DFT results

TiN (100), bare, reaction Et2S → C4H9S* + H* (by C-H scission, with the H going to the surface's N; Et2S = diethyl sulfide), 1.16 nm² supercell; r2SCAN+rVV10; Bader charge on the reacting Ti atom in the transition state: 1.87 e; Bader charge on the reacting N atom in the transition state: -1.73 e; Bader charge on the reacting C atom in the transition state: -0.33 e; Bader charge on the reacting H atom in the transition state: 0.34 e